Computed values

## the reactant complex of the gas-phase protolysis MoO2(acac)2 + CH3OH → MoO2(CH3O)(acac) + Hacac, singlet; Hacac: acetylacetone (enol), acac: acetylacetonate
ωB97X-D3(BJ) results
scissile Mo–O bond distance: 2.00 Å
Mo-O Mayer bond order (bond broken by the reaction): 0.87
scissile H–O bond distance: 0.97 Å
H-O Mayer bond order (bond broken by the reaction): 0.95
molybdenum–oxygen distance for the bond that the reaction forms: 4.20 Å
MBO of the Mo–O bond that forms in the reaction: 0.00

## gas-phase protolysis MoH2(EtCp)2 + HCOOH → MoH(EtCp)2(HCOO) + H2
ωB97X-D3(BJ) results
newly formed Mo–O bond distance in product 1: 2.11 Å
Mayer bond order between the newly bonded Mo and O atoms in the first product: 0.58
first product's Hirshfeld charge on molybdenum: 0.48 e
length of the new H-H bond in the second product: 0.76 Å
MBO(H–H) for the new bond in product 2: 1.00